At the HSE06 level, LaAgAsF in P4/nmm shows a theoretical smallest direct gap of 0.537 eV.
At the r2SCAN level, FeMn2TiO6 in R3 shows a magnetic moment of 0.60 μB per atom.
According to HSE06, Ba2CrO6U in Fm-3m, #225 has a largest spin moment on one atom of 2.807 μB.
According to r2SCAN0, C2LiO2 in C2/m, #12 has a theoretical smallest direct gap of 5.090 eV.
According to MACE-MPA-0 (machine-learned potential), TiAl2 in I41/amd (-2.4% biaxial strain in the (100) plane, other dimensions held) has an energy relative to the unstrained cell of 17.25 meV/atom and a mean in-plane stress, positive in tension of -7.824 GPa.
At the r2SCAN level, Ba4Mg3Zn in P4/mmm shows a lattice constant a of 4.249 Å, a lattice constant c of 17.58 Å, a density of 3.596 g/cm³ and a mean distance to the nearest neighbour of 3.691 Å.
At the DD-RSH-CAM level, AuCsHgSe2 in Cmme, #67 shows a theoretical band gap of 2.41 eV.
According to r2SCAN, Cu5MnNi in Cm, #8 (remark: not the ground state) has a formation energy of 0.03 eV per atom.
At the PBEsol level, NpSbTe in P4/nmm, #129 shows a lattice constant a of 4.251 Å, a lattice constant c of 8.788 Å, a density of 10.17 g/cm³ and a mean distance to the nearest neighbour of 3.069 Å.
At the MGGAC level, BaHfS4 in C2/c, #15 shows a theoretical smallest direct gap of 2.575 eV.
At the r2SCAN level, MgPbSn2Te4 in Imma, #74 (Imma-ordered, unlike-pair fraction 62%) shows a density of 6.418 g/cm³, a mean distance to the nearest neighbour of 3.114 Å, a lattice constant a of 8.953 Å, a lattice constant b of 12.65 Å and a lattice constant c of 8.952 Å.
According to r2SCAN, CoSiTa in F-43m, #216 has a theoretical band gap of 1.44 eV.
According to PBEsol, Fe3MnNiPd3 in Pmm2, #25 (at 8 gigapascals) has a magnetic moment of 1.69 μB per atom.
At the TM level, GePdPt in P6_3mc, #186 (biaxial ε_∥ = -1.2%, (0001) plane) shows a density of states within about 0.2 eV of the Fermi level of 0.320 states/eV per atom.
At the r2SCAN+D3(BJ) level, C13H10N4Te5 in C2, #5 shows a density of 3.031 g/cm³, a mean distance to the nearest neighbour of 1.298 Å, a lattice constant a of 19.31 Å, a lattice constant b of 6.644 Å, a lattice constant c of 7.855 Å and a β of the conventional cell of 110.7 °.
According to PBEsol, Ge2HfNiPd2 in P-4m2, #115 has a lattice constant a of 3.785 Å, a lattice constant c of 6.626 Å, a density of 10.41 g/cm³ and a mean distance to the nearest neighbour of 2.587 Å.